DFT results

YH2(111) on a cubic ZrO2(111) substrate, fit 2 | r²SCAN+rVV10 | shortest interatomic distance across the interface: 2.00 Å | potential step due to the interface dipole: -0.162 eV
YCuS2(100) on monoclinic BiVO4(11-1) | r²SCAN+rVV10 with HSE06 band edges | ΔEv (film relative to the substrate): 2.45 eV | ΔEc (film relative to the substrate): 1.97 eV
Pnma Ni2Si(001) on Fddd TiGe2(111) | r²SCAN+rVV10 | work per unit area to separate the interface into two free surfaces: 2.75 J m-2 | shortest interatomic distance across the interface: 2.21 Å | work function of the film minus that of the substrate: 0.130 eV
ThS2(100) on a MgO(100) substrate | r²SCAN+rVV10 | work per unit area to separate the interface into two free surfaces: 0.349 J m-2 | shortest interatomic distance across the interface: 2.89 Å | potential step due to the interface dipole: 0.340 eV
Si2CN4(100) on a cubic GeTe(110) substrate | r²SCAN+rVV10 | work per unit area to separate the interface into two free surfaces: 0.593 J m-2 | shortest interatomic distance across the interface: 1.92 Å | potential step due to the interface dipole: 0.670 eV
Ta2N(0001) on a Cu(111) substrate, fit 2 | r²SCAN+rVV10 | work per unit area to separate the interface into two free surfaces: 4.40 J m-2 | shortest interatomic distance across the interface: 2.48 Å | work function of the film minus that of the substrate: 0.0113 eV
GeSe(001) on a cubic CdSe(110) substrate | r²SCAN+rVV10 | work per unit area to separate the interface into two free surfaces: 0.273 J m-2 | shortest interatomic distance across the interface: 2.64 Å | potential step due to the interface dipole: -0.0996 eV
ZnRh2O4(100) on a SrHCl(001) substrate | r²SCAN+rVV10 | work per unit area to separate the interface into two free surfaces: 1.14 J m-2 | shortest interatomic distance across the interface: 2.33 Å | potential step due to the interface dipole: 0.121 eV
wurtzite-derived zinc silicon nitride | r²SCAN | shear modulus: 127 GPa | E: 318 GPa
CsAuCl3(112) on a cubic ZnS(110) substrate | r²SCAN+rVV10 | work per unit area to separate the interface into two free surfaces: 0.345 J m-2 | shortest interatomic distance across the interface: 2.49 Å | potential step due to the interface dipole: -0.711 eV
fcc Co(110)/AlInAs2(100) [zincblende (110)] Schottky contact | r²SCAN+rVV10 with HSE06 band edges (remark: this method failed a lab check: a barrier's change between two metals on one substrate) | φBn: 0.611 eV | φBp: 0.787 eV
vertical PtSe2/MoSe2 heterostructure of monolayers | r²SCAN+rVV10 with HSE06 band edges (remark: this method failed a lab check: barrier for holes) | ΔEv (bottom layer relative to the top layer): 0.190 eV
Nb3Au(110) on a NaInSe2(01-12) substrate | r²SCAN+rVV10 (remark: this method failed a lab check: work of separation) | work per unit area to separate the interface into two free surfaces: 2.57 J m-2
I41/amd YSi2(101) on Pnma TiSi(110) | r²SCAN+rVV10 | work per unit area to separate the interface into two free surfaces: 2.34 J m-2 | shortest interatomic distance across the interface: 2.37 Å | work function of the film minus that of the substrate: -0.723 eV
KPrS2(10-14) on tetragonal BaTiO3(210) | r²SCAN+rVV10 with HSE06 band edges (remark: 4f levels left out) | ΔEv (film relative to the substrate): 0.898 eV | ΔEc (film relative to the substrate): 0.690 eV
δ-NbN(100) on a GaSb(100) substrate | r²SCAN+rVV10 (remark: this method failed a lab check: work of separation) | work per unit area to separate the interface into two free surfaces: 1.16 J m-2
WS2(0001) on an AlN(0001)A substrate | r²SCAN+rVV10 | work per unit area to separate the interface into two free surfaces: 0.725 J m-2 | shortest interatomic distance across the interface: 2.58 Å | potential step due to the interface dipole: 0.269 eV
PdSe2 monolayer supported on TaN(110) | r²SCAN+rVV10 (remark: the sheet didn't stay whole) | unrelaxed work of separation W_sep: 4.83 J m-2 | interlayer distance: 2.36 Å | work function Φ of the contact: 4.43 eV | vacuum level shift on adding the 2D layer: 0.800 eV
Fm-3m NbC(100) on R-3m PtCoO2(11-20) | r²SCAN+rVV10 | work per unit area to separate the interface into two free surfaces: 2.18 J m-2 | shortest interatomic distance across the interface: 2.14 Å | work function of the film minus that of the substrate: -1.18 eV
BaCa2O3 [P-3m1, #164] | DD-r²SCANH with spin-orbit coupling | excess of the smallest direct bandgap over the fundamental bandgap at the DD-r2SCANH level: 0.21 eV
Ba(110) on Hf-ended SrHfO3(101) (orthorhombic perovskite structure) | r²SCAN+rVV10 with HSE06 band edges | φBn: 0.756 eV
Pmc21 AlInN2(110) [wurtzite (10-10)] on R-3m MgAl2Se4(0001) | r²SCAN+rVV10 | work per unit area to separate the interface into two free surfaces: 0.381 J m-2 | shortest interatomic distance across the interface: 3.19 Å | potential step due to the interface dipole: 0.404 eV
ZrB2(10-11)/tetragonal GeO2(110) Schottky contact | r²SCAN+rVV10 with HSE06 band edges (remark: this method failed a lab check: a barrier's change between two metals on one substrate) | φBn: 0.719 eV | φBp: 3.03 eV
Sc3Ga4 [Immm, #71], (105) facet | GGA-PBEsol | workfunction: 3.9 eV
Pd2Si(0001) on a NiSi2(111) substrate | r²SCAN+rVV10 | work per unit area to separate the interface into two free surfaces: 2.94 J m-2 | shortest interatomic distance across the interface: 2.26 Å | work function of the film minus that of the substrate: 0.0304 eV
bilayer Co2SbTe2 | r²SCAN+rVV10 | normal stiffness: 94.7 GPa/nm | interlayer shear stiffness: 39.6 GPa/nm | interlayer distance between facing atomic planes: 2.90 Å
F-43m GaP(110) on Pnma Sb2S3(101), fit 2 | r²SCAN+rVV10 with HSE06 band edges | ΔEv (film relative to the substrate): 0.541 eV | ΔEc (film relative to the substrate): 0.969 eV
I4/mmm In(110) on Pm-3m TiRe(110), fit 3 | r²SCAN+rVV10 | work per unit area to separate the interface into two free surfaces: 2.74 J m-2 | shortest interatomic distance across the interface: 2.77 Å | work function of the film minus that of the substrate: -0.602 eV
Ia-3 La2O3(110) on P42/mnm SnO2(100) | r²SCAN+rVV10 | work per unit area to separate the interface into two free surfaces: 0.829 J m-2 | shortest interatomic distance across the interface: 1.97 Å | potential step due to the interface dipole: -2.00 eV
ZrNiAl [P-62m, #189], substrate: Al(111) | r²SCAN | ε_misfit on Al(111) (best simple lattice match): 18.0 % | lattice mismatch strain on Al(111) (best symmetry-preserving match): 18.0 % | misfit strain ε on Al(111) (optimal simple match with symmetry preserved): 18.0 % | area of the smallest cell lattice-matched to aluminum (111) to within 2%: 193 Å²
Nb(110)/MgF2(110) Schottky contact | r²SCAN+rVV10 with HSE06 band edges (remark: this method failed a lab check: a barrier's change between two metals on one substrate) | φBn: 2.49 eV | φBp: 7.14 eV
AlGaSb (87.5% Al)/In0.875Ga0.125As0.875Sb0.125 interface grown on GaSb(001) | HSE06 with spin–orbit coupling | ΔEc (second layer relative to the first layer): -1.35 eV | ΔEv (first layer relative to the second layer): 0.0990 eV | theoretical band gap Eg of the first layer: 1.39 eV | theoretical band gap Eg of the second layer: 0.143 eV